Calculated properties

Compound, System, Functional, Remark, Result
"(000-1) face of 4H-SiC with one H on each top C atom, after adsorbing 3.1 HF units per nm²", 0.98 nm² cell, r²SCAN+rVV10, "a rebuilt layer, which a real surface needn't reach; on the hexagonally stacked one of this polytype's two terraces", mean Bader charge before the modification (surface C bonded to 1 H of the added atoms) -2.42 e; mean Bader charge after the modification (surface C bonded to 1 H of the added atoms) -1.70 e; mean length of the intact back bonds to Si before the modification (surface C bonded to 1 H of the added atoms) 1.877 Å; mean length of the intact back bonds to Si after the modification (surface C bonded to 1 H of the added atoms) 1.866 Å
"initially bare rutile SnO2(110), after adsorbing 9.3 H per nm²", 1.29 nm² cell, r²SCAN+rVV10, "a rebuilt layer, which a real surface needn't reach; sensitive to the slab's thickness", mean Bader charge before the modification (lifted surface O bonded to 1 H of the added atoms) -1.27 e; mean Bader charge after the modification (lifted surface O bonded to 1 H of the added atoms) -1.31 e
initially clean m-WO3(001) after O → 2 F exchange at 5.5 O sites per nm², 1.08 nm² cell, r²SCAN+rVV10, "a rebuilt layer, which a real surface needn't reach", mean Bader charge before the modification (surface W bonded to 2 F of the added atoms) 3.12 e; mean Bader charge after the modification (surface W bonded to 2 F of the added atoms) 3.22 e; mean length of the intact back bonds to O before the modification (surface W bonded to 2 F of the added atoms) 1.899 Å; mean length of the intact back bonds to O after the modification (surface W bonded to 2 F of the added atoms) 1.895 Å
"initially bare α-Al2O3(0001), after replacing 10.2 O per nm² by 2 F each", 1.37 nm² cell, r²SCAN+rVV10, "a rebuilt layer, which a real surface needn't reach", mean Bader charge before the modification (lifted surface Al bonded to 5 F of the added atoms) 2.55 e; mean Bader charge after the modification (lifted surface Al bonded to 5 F of the added atoms) 2.64 e
"GaN(10-10) with 2.0 × 10¹⁴ OH cm⁻² replaced by F, starting from one OH per top Ga and one H per top N", 0.99 nm² cell, r²SCAN+rVV10, -, mean Bader charge before the modification (surface Ga bonded to 1 F of the added atoms) 1.75 e; mean Bader charge after the modification (surface Ga bonded to 1 F of the added atoms) 1.79 e; mean length of the intact back bonds to N before the modification (surface Ga bonded to 1 F of the added atoms) 1.946 Å; mean length of the intact back bonds to N after the modification (surface Ga bonded to 1 F of the added atoms) 1.935 Å
"Ge(110), with one H on each top Ge atom, after adsorbing 4.4 H per nm²", 1.36 nm² cell, r²SCAN+rVV10, "a rebuilt layer, which a real surface needn't reach", mean Bader charge before the modification (lifted surface Ge bonded to 1 H of the added atoms) 0.31 e; mean Bader charge after the modification (lifted surface Ge bonded to 1 H of the added atoms) 0.97 e